Calculated properties

We ran optB88-vdW//rev-vdW-DF2 on the loss of one H atom from adsorbed SiHN(CH₃)₂ to the Mo(321) surface, leaving SiN(CH₃)₂* and H* (remark: the same calculation in rev-vdW-DF2 missed its lab check) and found that its barrier height from the adsorbed reactant to the transition state is 0.09 eV.
We ran r2SCAN+rVV10 on one Pb atom on free-standing graphene with a six-atom hole (one ring) whose 6 rim atoms are replaced by O (where it lands) (remark: this method missed its lab check) and found that its out-of-plane distance from the centre plane of the sheet is 0.00 Å.
We ran r²SCAN on substitutional Ba on the Hf site (Ba_Hf) in monoclinic hafnium(IV) oxide (charge -2, atom: O with 2 Hf at 1.94 to 2.04 Å and 1 Ba at 2.40 Å, 2.4 Å from the defect) and found that its net Bader charge on O in the ground state is -1.27 e and its defect-induced change in the Bader charge on oxygen is 0.02 e.
When the complex formed by substitutional C on the N site and a missing N atom (C_N–V_N) in beta-trisilicon tetranitride (most stable geometry for each charge state) is calculated with r²SCAN (remark: not checked against measurements), the defect relaxation volume for q = 0 is 0.8 Å³, the dE_f/dε for biaxial strain in the (001) plane, tension positive, q = 0 is 2 meV/%, the strain sensitivity of the defect formation energy under [100] uniaxial tensile stress, signed minimum over orientations (q = 0) is -2 meV/% and the strain derivative of the defect formation energy for uniaxial stress along [100] (tensile strain positive), charge state 0, maximum over defect orientations is 5 meV/%.
We ran LDA on Ba-alloyed SrTiO₃ perovskite with 3 Ba on the Sr sublattice per 4 formula units (lowest arrangement found, (111) film at +2% biaxial strain, space group Pm, pseudocubic axes a ≤ b ≤ c) (remark: not checked against measurements; for one orientation of the dopants) and found that its lattice parameter a is 3.962 Å, its unit cell parameter b is 3.969 Å, its cell parameter along the c axis is 3.969 Å, its formula-unit volume is 62.38 Å³, its average cation–anion–cation bond angle between linked octahedra is 172.3 degrees and its maximum deviation of the cell angles from 90° is 1.1 degrees.
When an added F atom (bonded to 2 Al at 1.76 to 1.98 Å with an angle of 113°; 4.2 Å into the amorphous Al2O3 from the interface) at an O vacancy with added 2 F (charge 0; 5.6 Å into the amorphous Al2O3 from the interface) in a stack of amorphous Al2O3 on amorphous InGaZnO4 is calculated with HSE06 ΔSCF (remark: atoms' shifts narrowly missed their lab check; one small model of the interface), the F 1s core-electron binding energy (CEBE) relative to E_v of amorphous InGaZnO₄, after one-point calibration to experiment is 683.10 eV.
When ring opening of adsorbed cyclo[CCCHCHCH] to adsorbed CCHCHCHC on the mixed Al/Rh-terminated RhAl(110) surface is calculated with r2SCAN+rVV10//rev-vdW-DF2 (remark: not checked against measurements), the reaction energy with each species adsorbed separately is 0.31 eV.
When the reaction Zr* + F* + NH3(g) → Zr(NH2)* + HF(g) at a top Zr atom (originally bonded to 6 F) on β-ZrF4(100) (1.54 nm² cell) is calculated with RPBE//r2SCAN+rVV10 (remark: not checked against measurements), the ligand uptake energy (negative = exothermic) is 0.99 eV.
We ran PBEsol on B at the Mo/TaN coincidence phase boundary, (110) plane of Mo against the Ta-terminated (0001) plane of WC-type TaN (area per solute 1.05 nm², supercell with 15:14 surface cells, rotation angle 0.4°, in-plane strains in TaN of 1.4% and -0.7%) (remark: the same calculation in r2SCAN missed its lab check; an idealized interface, with no sites tried inside the TaN) and found that its change in ideal work of separation per segregant atom, Rice-Wang thermodynamic model, segregant on the TaN fracture surface (negative if embrittling) is 0.42 eV.
When an H atom (neighbours Zn at 1.64 Å (which has 3 O), Zn at 1.68 Å (3 O); nearest O at 2.85 and 2.92 Å) at an O vacancy holding two H (charge +1; as two H on metals; the missing O was bonded to 4 Zn; nearest metals Zn at 1.8 Å, Zn at 2.1 Å, Zn at 2.5 Å, Zn at 2.8 Å and Ga at 3.4 Å) in a-In–Ga–Zn–O with cation ratio In:Ga:Zn = 1:3:6 is calculated with LAK on r2SCAN geometries (remark: a learned potential made the glass; the structure isn't a minimum in HSE06; this form is never the stable one in HSE06), the isotropic hyperfine coupling a_iso(¹H) is 4.3 MHz, the principal ¹H hyperfine coupling constant of least magnitude is 3.2 MHz, the ¹H hyperfine coupling tensor principal component (intermediate in magnitude) is 3.7 MHz and the principal ¹H hyperfine coupling constant of greatest magnitude is 5.9 MHz.
When cleavage on the (001) plane of MgF2 (P42/mnm) (rutile-type structure, cut between atomic planes 1.52 Å apart, with Mg and F outermost on both sides) is calculated with r²SCAN (remark: on a k-mesh that may miss the band edges), the calculated E_g with the two halves rigidly pulled apart by 1.05 Å is 6.66 eV, the calculated E_g with the two halves rigidly pulled apart by 1.4 Å is 6.18 eV, the calculated E_g with the two halves rigidly pulled apart by 1.9 Å is 5.74 eV, the calculated E_g with the two halves rigidly pulled apart by 2.6 Å is 5.46 eV and the calculated E_g with the two halves rigidly pulled apart by 3.6 Å is 5.44 eV.
We ran r2SCAN+rVV10 on GaN with dual cation substitution by Ca (25%) and Zr (25%) in the layered-hexagonal (h-BN-type) phase, layers held planar (fully relaxed, single Ga₂₄Ca₁₂Zr₁₂N₄₈ SQS) (remark: not checked against measurements) and found that its lattice parameter a is 3.608 Å and its unit-cell edge c is 4.704 Å.
When an asymmetric Σ9 (5 5 11)/(1 1 13) grain boundary in FCC Rh with tilt axis [1-10] is calculated with r2SCAN + Landauer transport (remark: this method missed its lab check; may depend on the cell's size; the boundary changed form in its last relaxation), the resistance–area product (RA) is 0.398 fΩ m², the ⟨R⟩ for electrons impinging from the (5 5 11) grain is 47.8 %, the ⟨R⟩ for electrons impinging from the (1 1 13) grain is 48.8 % and the conductance per area from the Landauer formula is 1.214 ×10¹⁵ S/m².
When substitutional Co (on Ti) at the (011) twin interface in Strukturbericht C54 TiSi₂ (3.53 solute atoms per nm², with a the shortest axis and c the longest) is calculated with r2SCAN + Landauer transport (remark: this method missed its lab check on pure metals' clean boundaries; the solute hardly binds there; the solute's site lies off the boundary plane; may not be converged), the solute-induced increase in specific grain boundary resistance is 1.73 fΩ m², the resistance–area product (RA) is 2.56 fΩ m², the mean reflection coefficient for electrons is 61.0 % and the conductance per area from the Landauer formula is 0.2383 ×10¹⁵ S/m².
When the decomposition of surface-bound CHCCH to surface-bound CHC and CH on silicon-terminated CoSi₂(111) is calculated with rev-vdW-DF2 (remark: this method missed its lab check), the barrier height from the adsorbed reactant to the transition state is 1.33 eV.
When Hf₃Sb (I-4) (r²SCAN geometry) is calculated with PBEsol, the a-axis ρ₀λ figure of merit in the constant-mean-free-path approximation is 53.3 ×10⁻¹⁶ Ω m², the resistivity–mean free path product for transport along c, constant-λ approximation is 33.4 ×10⁻¹⁶ Ω m² and the ρ_0λ from the directionally averaged conductivity in the constant-mean-free-path approximation is 44.5 ×10⁻¹⁶ Ω m².
We ran HSE06 on near-interface oxygen vacancy in a-Al₂O₃/a-InGaZn₄O₇ (0.4 Å deep in the a-Al₂O₃ layer measured from interface 2, bonded to 2 Al and 1 In) (remark: one site in one model; one charge is only metastable; a nearby site is lower; a lower state of another sort isn't counted; includes a wider rearrangement of the stack; not converged with the cell's size; an unsure charge correction; a lower structure may be missing; this method missed its lab check; includes rebonding) and found that its vertical transition level relative to the a-InGaZn₄O₇ valence band maximum, q = +1 → +2 is 1.17 eV, its reorganization energy in the final charge state, q = +1 → +2 is 2.75 eV and its offset ΔQ of the potential energy minima in the configuration coordinate diagram, +2/+1 is 25.4 amu^½ Å.
We ran HSE06-D3(BJ)//r2SCAN+rVV10 on tetrakis(dimethylamido)hafnium adsorbed on hydroxylated monoclinic ZrO2(-111), with 4.5 bridging OH per nm² (1.33 nm² cell) (remark: not checked against measurements; includes a rearrangement of the surface) and found that its adsorption energy for molecular (undissociated) adsorption, negative if favorable is -3.18 eV.
We ran r²SCAN on the asymmetric Σ3 [1-10] tilt boundary in NaCl-type MgO with (771) of one grain facing (113) of the other (remark: not checked against measurements) and found that its work of separation, W_sep is 2.75 J/m^2.
When an O atom (bonded to 1 In, 1 Ga and 2 Zn at 1.87 to 2.29 Å) in underdense amorphous InGaZnO₄ of density 5.24 g/cm³ (undefected host, quenched structure no. 1) is calculated with HSE06 on r2SCAN geometries (remark: such values missed their lab check; a learned potential made the glass), the ¹⁷O quadrupole coupling constant (C_Q) is 2.07 MHz.
We ran r2SCAN+rVV10 on the reaction Si-H + CH3OH → Si-OCH3 + H2 of one molecule with one Si-H bond in hydrogenated amorphous silicon carbonitride (a-SiCN:H, 39 at.% H, Si₃₆N₂₂C₂₈H₅₄ cell) (mean of representative bonds, n = 3) (remark: this method missed its lab check on reaction energies; the glass is a bond-switching model) and found that its ΔE_rxn (vs. free molecule + empty glass, by-product removed to the gas phase, negative = favourable) is -1.06 eV.
We ran r2SCAN+rVV10//rev-vdW-DF2 on (CH₃)₃CNH* → (CH₃)₃CN* + H* on the Si-terminated tetragonal MoSi₂(112) surface (remark: the same calculation in rev-vdW-DF2 missed its lab check) and found that its barrier height from the adsorbed reactant to the transition state is 1.50 eV.
When tricarbonyl(cycloheptatriene)molybdenum adsorbed on bare Pt(111) surface (simulation cell cross-section 1.07 nm²) is calculated with r2SCAN+rVV10 (remark: a lower, reacted state exists; crowded by its periodic images; its electronic state is in doubt; the adsorbed molecule has a nearly broken bond), the shortest distance from the molecule's Mo to the surface's Pt is 2.39 Å, the shortest distance from the molecule's C to the surface's Pt is 2.05 Å, the relative lengthening of the molecule's most elongated Mo-C bond upon adsorption is 102 % and the net Bader charge of the adsorbed molecule is 0.31 e.
We ran r2SCAN+rVV10 on wurtzite GaN with Ca on 16.7% of the cation sites and Hf on 16.7% of the cation sites ((0001) film at +2% biaxial strain, one quasi-random Ga32Ca8Hf8N48 cell) (remark: not checked against measurements) and found that its lattice parameter a is 3.415 Å and its unit-cell edge c is 5.177 Å.
When 2L WSe₂ (3R, AbA/BcB) (biaxial strain of +4%, stacking sequence read from the bottom up, capital letters denote anions) is calculated with optB86b-vdW (remark: not checked against measurements; sensitive to the choice of valence shells), the interlayer spacing d (between the facing atomic planes) is 3.129 Å.
We ran r2SCAN+rVV10 on HfCl₄ adsorbed on a bare anatase TiO₂(001) slab (adsorbed without dissociation, 0.78/nm²) (remark: the real surface's reconstruction is left out; a bond of the surface opens) and found that its net charge of the adsorbed species by Bader partitioning is 0.04 e and its adsorption-induced vacuum level shift is 1.26 eV.
When the reaction MoO₂Cl₂(OH₂)(g) + e⁻ → MoO₂Cl₂⁻(g) + H₂O(g) is calculated with r2SCAN-D4//ωB97X-D3(BJ) (remark: not checked against measurements), the thermochemical onset at 0 K is -2.08 eV.
We ran RPBE on rescaled r2SCAN geometries on the O interstitial (Oᵢ) in TiSi (titanium monosilicide) (Pnma) (in equilibrium with H₂O and H₂ at 1 bar each, compound phases excluded) (remark: not checked against measurements) and found that its log10 of the oxygen solubility (atoms per host atom) at 100 °C is -20.6, its log10 of the oxygen solubility (atoms per host atom) at 400 °C is -12.3 and its log10 of the oxygen solubility (atoms per host atom) at 800 °C is -8.3.
We ran r2SCAN-D4//ωB97X-D3(BJ) on the gas-phase dissociation SnHEt3 → SnEt3 + H (remark: not checked against measurements) and found that its bond cleavage energy at 0 K is 3.07 eV.
We ran CCSD(T)//ωB97X-D3(BJ) on dissociative electron capture by gaseous GeOBr₂ to give GeOBr⁻ and atomic bromine (remark: not checked against measurements) and found that its thermochemical onset at 0 K is -0.85 eV.
When the reaction iPrOH → OiPr* + H* (by O-H scission; iPrOH = isopropanol) on bare W(110) (1.13 nm² cell, gas at 10 Pa) is calculated with transition-state theory on rev-vdW-DF2//r2SCAN+rVV10 (remark: this method missed its lab check on sticking probabilities), the base-10 logarithm of the per-site net rate in s⁻¹ at 150 °C, assuming no competing reactions is 4.5, the base-10 logarithm of the per-site net rate in s⁻¹ at 250 °C, assuming no competing reactions is 4.5, the base-10 logarithm of the per-site net rate in s⁻¹ at 350 °C, assuming no competing reactions is 4.4 and the base-10 logarithm of the per-site net rate in s⁻¹ at 450 °C, assuming no competing reactions is 4.4.
We ran binary-encounter-Bethe (BEB) theory on Hartree-Fock orbitals with an ωB97M-V threshold on gaseous GeH3(tBu) (name: (tert-butyl)germane) (remark: not checked against measurements) and found that its total ionisation cross section σ_ion for 70 eV electrons is 15.1 Å², its total ionisation cross section σ_ion for 100 eV electrons is 14.5 Å², its total ionisation cross section σ_ion for 200 eV electrons is 11.2 Å², its total ionisation cross section σ_ion for 500 eV electrons is 6.45 Å² and its total ionisation cross section σ_ion for 1000 eV electrons is 3.88 Å².